Calculated properties

formula; space group; functional; result
HfSnS3; Pnma, no. 62; derived from HSE06, and from the study of doping limits (r2SCAN+rVV10, against HSE06's band edges); span between the two doping limits 1.65 eV
Hf3Zn3N; Fd-3m, no. 227; revTPSS; volume 15.0 Å³/atom